r2SCAN+rVV10//rev-vdW-DF2 predicts that CH$_3$CH$_2$CH$_2$* → CH$_3$CHCH$_2$* + H* on Al/Ir-terminated IrAl(110) (remark: the same calculation in rev-vdW-DF2 missed its lab check) has an activation barrier from the adsorbed reactant of 0.52 eV. HISS + transition-state theory with a kT/h prefactor predicts that V_O near the a-Al$_2$O$_3$/a-InGa$_3$Zn$_2$O$_8$ interface (1.3 Å into the amorphous Al2O3 from interface 2, total charge +2, reaction: H in the O vacancy + H on a nearby anion → the vacancy + H2) (remark: one path at one site in one model; the reactants have a lower arrangement; not checked against measurements) has a log10 of the zero-point-corrected forward rate per second (at 125 °C) of 2.8 and a log10 of the zero-point-corrected forward rate per second (at 400 °C) of 7.2.